{"formula": "FeRhCoSi", "sg": "F-43m", "case": "+1% uniaxial strain along [001]", "xc": "r²SCAN+rVV10", "V/N [Å³ per atom]": 12.1}
{"formula": "KScTe2", "sg": "#194", "xc": "HSE06", "min. optical phonon freq. at Γ (imag. as negative) [cm-1]": 30.07}
{"formula": "NaAlNH", "sg": "#186", "xc": "PBEsol", "formation enthalpy [eV/atom]": -0.71}
{"formula": "Ba3Sc2ZrO9", "sg": "P-3m1", "xc": "r2SCAN", "V/N [Å³ per atom]": 14.7}
{"formula": "ordered Ta3Te1.5S0.5", "sg": "#38", "xc": "SevenNet-l3i5 (machine-learned potential)", "remark": "doubtful: it includes the strain energy of another functional's geometry", "formation enthalpy [eV/atom]": -0.40}
{"formula": "Pb2ZnO3", "sg": "Immm", "xc": "r²SCAN+rVV10", "formation enthalpy [eV/atom]": -1.12}
{"formula": "InGaN2", "sg": "P3m1", "case": "at 1.5 GPa", "xc": "PET-OMAD-S (machine-learned potential)", "κl,avg (300 K) [W m⁻¹ K⁻¹]": 74.80, "phonon thermal conductivity perpendicular to the c-axis at 300 K [W m⁻¹ K⁻¹]": 79.08, "lattice thermal conductivity κL along c at 300 K [W m⁻¹ K⁻¹]": 66.24, "average κL at 300 K (isotopically pure) [W m⁻¹ K⁻¹]": 78.27}
{"formula": "Nb5Ru", "sg": "P4/mmm", "xc": "PBEsol", "min. optical phonon freq. at Γ (imag. as negative) [cm-1]": 79.40, "300 K lattice-scattering resistivity in the basal plane [μΩ cm]": 9.643, "ρph(300 K) along c [μΩ cm]": 17.83, "λe-ph": 0.451, "electronic mean free path at T = 300 K [nm]": 7.726}